We ran TASK on a Ga dangling bond (backed by three N) with Ge in place of the Ga near the interface of HfO2 on GaN(0001) (0.7 Å from the HfO2/Ga-face GaN(0001) interface (interface 1), on the GaN side) (remark: one site in one model; the same calculation in HSE06 missed its lab check) and found that its defect transition level (+2/+1) above EV of GaN is 0.71 eV and its defect transition level (+1/0) above EV of GaN is 1.19 eV.
We ran r²SCAN on an O atom (bonded to 2 Ga and 1 Zn; 2.48 Å from the defect) at interstitial H (charge +1; as a hydroxyl; nearest metals Ga at 2.4 Å, Ga at 2.4 Å, Ga at 2.6 Å, Ga at 2.9 Å and Ga at 2.9 Å) in Ga-Zn-O in the amorphous phase (Ga:Zn at. ratio 2:1) (remark: such values missed their lab check; a learned potential made the glass; includes a lasting rearrangement of the glass) and found that its C_Q(¹⁷O) is 6.03 MHz and its quadrupolar asymmetry is 0.55.